Simulation summary

GaF3(01-12) at its fivefold site, reaction Ga* + 3 F* + TMEDA(g) → Ga vacancy + GaF3(TMEDA)(g) (TMEDA = tetramethylethylenediamine) at a top Ga atom (originally bonded to 5 F), 2.01 nm² cell / HSE06-D3(BJ)//r²SCAN+rVV10 (remark: not checked against measurements) / overall ΔE per removed atom 2.13 eV
Si(110) with a single hydrogen atom chemisorbed on each first-layer silicon atom, etch step (*Si)(*SiH)2SiH + HCl(g) → (*Si)(*SiH)2SiCl + H2(g) (HCl replacing H), cell area 1.25 nm² / rev-vdW-DF2//r²SCAN+rVV10 (remark: not checked against measurements; includes a rearrangement after desorption) / energy required to desorb the volatile reaction product -0.75 eV
amorphous InZnO_x (In/Zn = 1/1), Zn atom (bonded to 4 O and 1 H; to 4 O without the defect; 1.93 Å from the defect) at an O vacancy holding one H (charge +1; as H on metal; the missing O was bonded to 1 In and 3 Zn; nearest metals Zn at 1.9 Å, In at 1.9 Å, Zn at 2.1 Å, Zn at 2.6 Å and Zn at 3.3 Å) / HSE06 on r²SCAN geometries (remark: such values missed their lab check; a learned potential made the glass) / ⁶⁷Zn NQCC (C_Q) 18.9 MHz
CH3/Ir(211) / rev-vdW-DF2 (remark: this method missed its lab check on binding energies) / ΔG of adsorption at 200 °C and a pressure of 10 Pa, harmonic adsorbate model -1.49 eV / ΔG of adsorption at 300 °C and a pressure of 10 Pa, harmonic adsorbate model -1.25 eV / ΔG of adsorption at 400 °C and a pressure of 10 Pa, harmonic adsorbate model -1.01 eV